## Ti2AuZn (Pmmm, no. 47)
r2SCAN results
color coordinate L*: 76
a* coordinate in CIELAB color space: 0.00
yellowness (b*): -2
CIELAB chroma: 2